First-principles data

1. alpha-Al2O3 (R-3c), Cr on Al's site, charge +1, spin 1, about C1 symmetry, nucleus: Cr with 6 O at 1.84 to 1.96 Å, part of the defect and with the most spin: HSE06 hybrid DFT (remark: not checked against measurements) quadrupole coupling eQVzz/h of ⁵³Cr -37.8 MHz, field-gradient asymmetry η 0.33
2. orthorhombic Si2N2O (Cmc21, #36), chromium-on-silicon substitution, charge -1, spin 3/2, about C1 symmetry, nucleus: Cr with 1 O at 1.84 Å and 3 N at 1.91 to 1.92 Å, part of the defect and with the most spin: r2SCAN on HSE06 geometries (remark: not checked against measurements) quadrupole coupling eQVzz/h of ⁵³Cr 32.9 MHz
3. monoclinic ZrO2 (P21/c), Cr on Zr's site, charge +1, spin 1/2, about C1 symmetry, nucleus: Cr with 6 O at 1.62 to 2.28 Å, part of the defect and with the most spin: PBEsol on HSE06 geometries (remark: not checked against measurements) quadrupole coupling eQVzz/h of ⁵³Cr -28.2 MHz